DFT results

[Hg(NH3)5]²⁺(aq), trigonal bipyramidal, singlet by B3LYP-D4/C-PCM with no outer waters -> shortest bond length from Hg to ammonia 2.352 Å, longest bond length from Hg to ammonia 2.470 Å